Simulation summary

orthorhombic Ca₂Ir₃As₄ (space group Fmmm, no. 69) / r2SCAN / mean atoms-in-molecules (AIM) basin volume for Ca: 13.8 Å3 / mean atoms-in-molecules (AIM) basin volume for Ir: 20.1 Å3 / mean atoms-in-molecules (AIM) basin volume for As: 22.2 Å3
monoclinic Ni₂Rh₄IrPt₂ (space group C2/m, no. 12) / r2SCAN / mean atoms-in-molecules (AIM) basin volume for Ni: 10.3 Å3 / mean atoms-in-molecules (AIM) basin volume for Rh: 13.8 Å3 / mean atoms-in-molecules (AIM) basin volume for Ir: 15.2 Å3 / mean atoms-in-molecules (AIM) basin volume for Pt: 15.7 Å3
hexagonal Ti₅Sn₃ (space group P6₃/mcm, no. 193) / r2SCAN / mean atoms-in-molecules (AIM) basin volume for Ti: 13.4 Å3 / mean atoms-in-molecules (AIM) basin volume for Sn: 28.2 Å3
tetragonal Fe₃Pd₁₂Au (space group P4/mmm, no. 123) / r2SCAN / mean atoms-in-molecules (AIM) basin volume for Fe: 10.7 Å3 / mean atoms-in-molecules (AIM) basin volume for Pd: 15.4 Å3 / mean atoms-in-molecules (AIM) basin volume for Au: 17.4 Å3
BaThBr6 (space group Pmma) / r²SCAN+rVV10 / mean atoms-in-molecules (AIM) basin volume for Ba: 26.3 Å3 / mean atoms-in-molecules (AIM) basin volume for Th: 20.8 Å3 / mean atoms-in-molecules (AIM) basin volume for Br: 33.5 Å3
hexagonal Y₂O₂Se (space group P6₃/mmc, no. 194) / r2SCAN / mean atoms-in-molecules (AIM) basin volume for Y: 13.3 Å3 / mean atoms-in-molecules (AIM) basin volume for O: 14.9 Å3 / mean atoms-in-molecules (AIM) basin volume for Se: 30.5 Å3
rhombohedral La₅Y₃As₈ (space group R3̄m, no. 166) / r²SCAN+rVV10 / mean atoms-in-molecules (AIM) basin volume for La: 22.4 Å3 / mean atoms-in-molecules (AIM) basin volume for Y: 16.3 Å3 / mean atoms-in-molecules (AIM) basin volume for As: 34.9 Å3
tetragonal W₂Ga₅ (space group P4/mbm, no. 127) / r2SCAN / mean atoms-in-molecules (AIM) basin volume for W: 17.1 Å3 / mean atoms-in-molecules (AIM) basin volume for Ga: 15.4 Å3
monoclinic CsAgAsSe₃ (space group C2/m, no. 12) / r²SCAN+rVV10 / mean atoms-in-molecules (AIM) basin volume for Cs: 36.0 Å3 / mean atoms-in-molecules (AIM) basin volume for Ag: 25.9 Å3 / mean atoms-in-molecules (AIM) basin volume for As: 18.7 Å3 / mean atoms-in-molecules (AIM) basin volume for Se: 33.7 Å3
tetragonal NiPt₅Bi (space group P4/mmm, no. 123) / r2SCAN / mean atoms-in-molecules (AIM) basin volume for Ni: 9.8 Å3 / mean atoms-in-molecules (AIM) basin volume for Pt: 17.9 Å3 / mean atoms-in-molecules (AIM) basin volume for Bi: 21.3 Å3
hexagonal BaAgAs (space group P6̄m2, no. 187) / r²SCAN+rVV10 / mean atoms-in-molecules (AIM) basin volume for Ba: 27.2 Å3 / mean atoms-in-molecules (AIM) basin volume for Ag: 24.6 Å3 / mean atoms-in-molecules (AIM) basin volume for As: 30.5 Å3
Cs7Fe2O8 (space group P21/c) / r²SCAN+U / mean atoms-in-molecules (AIM) basin volume for Cs: 34.2 Å3 / mean atoms-in-molecules (AIM) basin volume for Fe: 8.7 Å3 / mean atoms-in-molecules (AIM) basin volume for O: 17.8 Å3